Simulation summary

When a surface Hf atom (bonded to 5 O and F, and to O of the adsorbate; 3.3 Å below the adsorbate-free surface's top heavy atom) beside intact adsorbed hexafluoroacetylacetone (enol) on amorphous HfO2 bearing 6.7 fluorine atoms per square nanometer (coverage 0.84 per nm²) is calculated with HSE06 ΔSCF on r2SCAN+rVV10 geometries (remark: its lab check passed, but had no case like this; one small patch, and a learned potential made the glass; the surface is metastable, as it has a lower form; its calibration, in a metal, may not carry over; a bond of the surface opens; less sure for a transition metal in a compound), the Hf 4f7/2 binding energy (referenced to the vacuum level of the adsorbate-free surface, calibrated to one measured line) is 22.43 eV.